WRhPt(100) surface in Imm2, 4.1 Å film
functional: HSE
remark: doubtful: it includes the strain energy of another functional's geometry
surface energy: 2.76 J/m2

NbWS<sub>2</sub>Se<sub>2</sub> in Cm, neutral Cu interstitial (Cu<sub>i</sub>), 24-atom cell
functional: optB88-vdW
density of states within about 0.4 eV of the Fermi level: 0.385 states/eV per atom

Mg<sub>2</sub>Rh(010) surface in Cmcm, 13.6 Å film
functional: HISS
remark: doubtful: it includes the strain energy of another functional's geometry
surface energy: 1.27 J/m2

TaNbSi(110) surface in Fmmm, 8.8 Å film
functional: r²SCAN
work function: 3.92 eV

SrMg<sub>2</sub>Rh in R3m, neutral Mg-on-Rh antisite (MgRh), 32-atom cell
functional: r²SCAN
mean outward shift of the defect site's first shell of neighbours: 0.114 Å
largest shift of a host atom: 0.153 Å

InSnI<sub>3</sub>(110) surface in C2/m, 8.6 Å film
functional: SOGGA
remark: doubtful: it includes the strain energy of another functional's geometry
surface energy: 0.14 J/m2

MgYAu2 in Fm-3m
functional: rVV10
density of states within about 0.4 eV of the Fermi level: 0.544 states/eV per atom

TiCoAl<sub>2</sub>(11-20) surface in R-3m, 6.9 Å film
functional: PET-OMat-S (machine-learned potential)
surface energy: 1.52 J/m2

GdZn<sub>2</sub>Al<sub>2</sub> in Fmmm
functional: r²SCAN
density of states within about 0.4 eV of the Fermi level: 0.258 states/eV per atom
spin polarisation near the Fermi level: -12.07 %
largest spin moment on one atom: 7.185 μB

TaRuPt<sub>2</sub> in P4/mmm
functional: GGA-PBEsol
density of states within about 0.4 eV of the Fermi level: 0.521 states/eV per atom

PtTe<sub>5</sub>(100) surface in P2/m, 20.4 Å film
functional: GGA-PBEsol
surface energy: 0.30 J/m2

YScN<sub>2</sub>(10-10) surface in R-3m, 5.7 Å film
functional: GGA-PBEsol
calculated band gap: 0.00 eV

Pb<sub>5</sub>S<sub>4</sub>Se(100) surface in I4/m, 9.4 Å film
functional: HSE12
calculated band gap: 1.98 eV

B<sub>4</sub>PAsSb<sub>2</sub> in R3m
functional: r²SCAN
volume: 15.4 Å³/atom

HfTi<sub>3</sub>C<sub>4</sub> in Cmce
functional: PET-OMat-S (machine-learned potential)
volume: 11.4 Å³/atom

ZrMoO4 in I41/amd, Ti substituting for Zr, 1 in 4
functional: r²SCAN+rVV10
net spin moment of the cell: 8 μB
largest spin moment on one atom: 1.414 μB